First-principles data

Ge(100)-(2×1), with one OH and one H on each dimer, and every OH on the same side of the row, band of the O-H stretch of OH bonded to Ge (the lower in wavenumber of 2 such; one mode per cell) at the reacting site after the step O-H* + HfCl4 → O-HfCl3* + HCl, 1.3 nm² cell by r²SCAN+rVV10 (remark: not checked against measurements; this method's intensities are noisy on Si and Ge, and weak ones by twofold or more; the product may have lower forms) → integrated IR absorption intensity per cell, polarised along the surface normal 7.9 km/mol
clean Si(111)-2×2 with adatoms, band of the symmetric Si-H stretch of SiH3 bonded to Si (2 modes per cell) at the reacting site after the step Si2H6(g) → SiH3* + SiH3* (at an adatom and the nearest rest atom (bare Si and bare Si)), cell area 1.5 nm² by DFT (PBEsol) (remark: not checked against measurements; the product may have lower forms; rough, from few k-points) → total in-plane IR intensity per cell (both components added) 6.6 km/mol
a-SiO₂ surface at a coverage of 4.1 OH/nm², band of the bend of SiH bonded to two Cl and O (mixed with the skeletal bend at SiH bonded to two Cl and O; the higher in wavenumber of 2 such; one mode per cell) at the reacting site after the step O-H* + SiHCl3 → O-SiHCl2* + HCl, cell area 1.5 nm² by rev-vdW-DF2 (remark: not checked against measurements; one small patch, and a learned potential made the glass; the product may have lower forms) → integrated IR absorption intensity per cell, polarised along the surface normal 4.5 km/mol
HfO₂(1̄11) (monoclinic, clean surface), band of the C-H stretch of CH3 bonded to N (mixed with the symmetric C-H stretch of CH3 bonded to Si; the 2nd highest in wavenumber of 3 such; one mode per cell) at the reacting site after the step SiMe3(NMe2) → SiMe3* + NMe2*, cell area 1.3 nm² by DFT (PBEsol) (remark: not checked against measurements; the product may have lower forms; rough, from few k-points) → total in-plane IR intensity per cell (both components added) 27 km/mol
a-Ta₂O₅ surface at a coverage of 4.7 OH/nm², band of the Ta-O stretch of OH bonded to Ta (the higher in wavenumber of 2 such; 3 modes per cell), cell area 1.3 nm² by r²SCAN+rVV10 (remark: not checked against measurements; one small patch, and a learned potential made the glass) → integrated IR absorption intensity per cell, polarised along the surface normal 180 km/mol
β-Si3N4(0001) with 6.0 NH2 and 6.0 NH per nm², band of the rock of CH3 bonded to O (mixed with the bend of NH bonded to two Si; 7 modes per cell) at the reacting site after the step N-H* + Hf(OMe)4 → N-Hf(OMe)3* + MeOH, 1.5 nm² cell by DFT (PBEsol) (remark: not checked against measurements; the product may have lower forms) → integrated IR absorption intensity per cell, polarised along the surface normal 190 km/mol
GaN(0001) with 0.75 ML NH₂ and 0.25 ML NH₃ on the top-layer Ga atoms, band of the rock of NH2 bonded to Ga (mixed with the rock of NH3 bonded to Ga; wag of NH2 bonded to Ga; the highest in wavenumber of 3 such; one mode per cell), cell area 1.0 nm² by r²SCAN+rVV10 (remark: not checked against measurements; the slab has an unscreened polarization field) → integrated IR absorption intensity per cell, polarised along the surface normal 17 km/mol
bare Ru(0001), band of the Ru-B stretch of B bonded to two Cl and three Ru (mixed with the skeletal bend at B bonded to two Cl and three Ru; one mode per cell) at the reacting site after the step BCl3 → BCl2* + Cl*, 1.0 nm² cell by r²SCAN+rVV10 (remark: not checked against measurements; the product may have lower forms) → integrated IR absorption intensity per cell, polarised along the surface normal 2.1 km/mol